Calculated properties

crystal & symmetry & case & method & remark & result & experimental value \\
\hline
CsSbTe$_{2}$ & #160 & +2.4% shear deformation between [0001] and [11$\bar{2}$0] & DFT (r2SCAN) & - & average electron effective mass 0.16 mₑ & - \\
CdMg4S2Se3 & Imm2 & - & r2SCAN+rVV10 & doubtful & hole eff. mass (directional harmonic avg.) 0.690 mₑ & - \\
Ti$_{5}$C$_{2}$N$_{3}$ & #71 & +3% equibiaxial strain in (001) & optB86b-vdW & - & density of states within about 0.2 eV of the Fermi energy 0.372 states/eV per atom & - \\
LuScH4F2 & I4/mmm & on the lattice of LuAlH4F2 & hybrid DFT (HSE06) & - & mean nearest-neighbour (NN) spacing 1.862 Å; ⟨d$_{NN}$⟩ (Sc site, 6-fold coordination) 1.857 Å & - \\
Hg$_{2}$Au$_{4}$Y & #139 & - & MS2 & - & formation energy -0.35 eV/atom & - \\
ditungsten nitride & #162 & - & MACE-MPA-0 (machine-learned potential) & - & formation energy -0.14 eV/atom & W2N (Fm-3m): formation enthalpy -17.2 kcal/mol, or -0.249 eV/atom (298 K) \\
Co$_{3}$Fe$_{2}$Mn$_{3}$ & #25 & - & DFT (PBEsol) & doubtful & total magnetic moment per atom 0.00 μB/atom & - \\
AcLaBa$_{2}$O$_{4}$Br$_{2}$ & #38 & lattice fixed to that of Ba$_{2}$LaAcO$_{4}$I$_{2}$ & B3LYP & - & optical absorption threshold at 10 per micron 5.954 eV; power reflection coefficient at 589 nm 9.090 %; refractive index n (λ = 589 nm) 1.863; 589 nm extinction coefficient 0.000; refractive index n (λ = 193 nm) 2.530; 193 nm extinction coefficient 0.303 & - \\